When a r-TiAl2(001) slab (6.0 Å thick layer) is calculated with LDA, the surface formation energy is 1.8 J/m2. When a Heusler ScCu2In(110) slab (11.2 Å thick layer) is calculated with MACE-MPA-0 (machine-learned potential), the surface formation energy is 1.2 J/m2. We ran vdW-DF-cx on a rutile CrO2(100) slab [P42/mnm] (8.9 Å thick layer) (remark: doubtful: it includes the strain energy of another functional's geometry) and found that its surface formation energy is 1.5 J/m2. When a TaNbCN(11-20) slab [P3m1] (7.5 Å thick layer) is calculated with PBE, the surface formation energy is 2.7 J/m2. When an ordered Hf0.5Zr0.5O2(010) slab [P21/m] (3.6 Å thick layer) is calculated with PBEsol (remark: doubtful: it includes the strain energy of another functional's geometry), the surface formation energy is 1.0 J/m2. When the (010) surface of AlBN2 [Pmc21] (10.0 Å film) is calculated with PBEsol, the surface formation energy is 2.9 J/m2. We ran PET-OMAD-S (machine-learned potential) on a wurtzite GaAs(11-20) slab [P63mc] (12.0 Å thick layer) and found that its surface formation energy is 0.6 J/m2. Experimentally, GaAs (zinc-blende, F-43m) has a surface energy of 0.86 J/m² ((110) face). When a Zr2Ga(101) slab [I4/mcm] (4.2 Å thick layer) is calculated with r2SCAN (remark: doubtful: it includes the strain energy of another functional's geometry), the surface formation energy is 1.8 J/m2. We ran revTPSS on a chalcopyrite CuBS2(110) slab (7.0 Å thick layer) (remark: doubtful: it includes the strain energy of another functional's geometry) and found that its surface formation energy is 0.2 J/m2. We ran PBE+D3 on a ZnSiN2(11-20) slab [R3m] (9.3 Å thick layer) (remark: doubtful: it includes the strain energy of another functional's geometry) and found that its surface formation energy is 1.3 J/m2. When a TaWGeSi3(010) slab [Amm2] (9.2 Å thick layer) is calculated with MS2 (remark: doubtful: it includes the strain energy of another functional's geometry), the surface formation energy is 2.3 J/m2. We ran PBE on a zircon-type HfSiO4(110) slab (4.7 Å thick layer) and found that its surface formation energy is 1.2 J/m2. When the (001) surface of HfPtSi [Pnma] (7.5 Å film) is calculated with r²SCAN+D3(BJ)-ATM (remark: doubtful: it includes the strain energy of another functional's geometry), the surface formation energy is 2.7 J/m2. When a CoNiSi4(11-20) slab [R-3m] (3.8 Å thick layer) is calculated with PBEsol, the surface formation energy is 1.7 J/m2. When an ordered In0.5Ga0.5As(11-20) slab [P3m1] (4.2 Å thick layer) is calculated with PBE, the surface formation energy is 0.3 J/m2. When a LaNi2P2(100) slab [I4/mmm] (8.0 Å thick layer) is calculated with PBE, the surface formation energy is 1.2 J/m2.